Calculated properties

Formula, Space group, Functional, Mean atomic volume [Å³ per atom]
AlSiTe3, R-3, rev-vdW-DF2, 28.9